DFT results

1. Ba<sub>4</sub>KO<sub>5</sub> (space group Immm): r2SCAN+rVV10 shear modulus 24 GPa, E-modulus 63 GPa
2. Ga<sub>7</sub>Pt<sub>3</sub> (space group Im-3m): r²SCAN shear modulus 56 GPa, E-modulus 146 GPa
3. Br<sub>4</sub>NaNd (space group P-1): r²SCAN shear modulus 9 GPa, E-modulus 23 GPa
4. PdAuSb2 (space group P-3m1): r²SCAN shear modulus 20 GPa, E-modulus 56 GPa